Simulation summary

At the DFT-PBEsol level, Cd2AlIn3Se8 (R-3m) shows a θD from elastic constants of 210.2 K.
At the DFT-PBEsol level, Au2GaSb2 (Cmc21) shows a θD from elastic constants of 161.5 K.
At the DFT-PBEsol level, Au3Li7 (C2/m) (on the lattice of Au3Ag7) shows a θD from elastic constants of 185.6 K.
According to DFT-PBEsol, Sn₄Hg₂La₃ (C2/m) has a θD from elastic constants of 201.9 K.
At the DFT-PBEsol level, IrFe₃Hf₄ (P4/mmm) shows a θD from elastic constants of 280.4 K.
At the DFT-PBEsol level, CaCdAs (C2/m) (on the lattice of CaZnAs) shows a θD from elastic constants of 206.5 K.
According to DFT-r2SCAN, AlIn₃P₃As (Pmm2) (cell parameters taken from Ga₃AlP₃As) has a θD from elastic constants of 284.8 K.
According to DFT-r2SCAN, AgCu₂Ga (P4/mmm) (cell parameters taken from AuCu₂Ag) has a θD from elastic constants of 230.8 K.
According to GFN1-xTB (tight binding), lead monotelluride (Cmcm) has a θD from elastic constants of 223.1 K. As measured, PbTe (rocksalt, Fm-3m) has a Debye temperature of 135.2 K (powder X-ray diffraction).
At the DFT-r2SCAN level, Cu2MnSiS3Se (Cm) (on the lattice of Cu2CdSiS3Se) shows a θD from elastic constants of 335.0 K.
At the PET-OMat-S (machine-learned potential) level, FeCo7 (Fmmm) shows a θD from elastic constants of 474.9 K.
At the DFT-PBEsol level, molybdenum monocarbide (P-6m2) (cell parameters taken from VC) shows a θD from elastic constants of 930.3 K. In experiments on unstrained MoC (phase not stated), the Debye temperature is 620 K.
According to DFT-PBEsol, PdAuSb2 (P-3m1) (at 2 GPa) has a θD from elastic constants of 175.1 K.
According to DFT-PBEsol, Sc₂Te₂Se (Immm) has a θD from elastic constants of 254.3 K.
According to MACE-MPA-0 (machine-learned potential), Co3Pd5 (P2/m) (remark: not the ground state) has a θD from elastic constants of 370.8 K.
At the DFT-HSE06 level, In₂MgSe₂Te₂ (C2) shows a θD from elastic constants of 178.3 K.
At the DFT-HSE06 level, Pd₂PtLi (P4/mmm) shows a θD from elastic constants of 277.9 K.
According to DFT-PBEsol, ZnSrSi (P-6m2) has a θD from elastic constants of 350.9 K.
At the DFT-PBEsol level, dicopper tin trisulfide (Immm) shows a θD from elastic constants of 337.8 K. Experimentally, Cu2SnS3 (phase not stated) has a Debye temperature of 214 K.
According to DFT-PBEsol, CrTa₂ (I4/mmm) has a θD from elastic constants of 239.6 K.
According to DFT-PBEsol, Ni₂Cu₄Au (P-1) has a θD from elastic constants of 334.1 K.
According to DFT-PBEsol, GaCuY (C2/m) (cell parameters taken from YAgGa) has a θD from elastic constants of 296.6 K.
According to DFT-PBEsol, ScCsTe₂ (P6₃/mmc) (cell parameters taken from RbScTe₂) has a θD from elastic constants of 200.9 K.
At the DFT-PBEsol level, Ga₂TiMg (P4/mmm) shows a θD from elastic constants of 454.4 K.